Computed values

PtPdGeSi (Pm, #6) / PW91 / calculated band-gap energy: 0.00 eV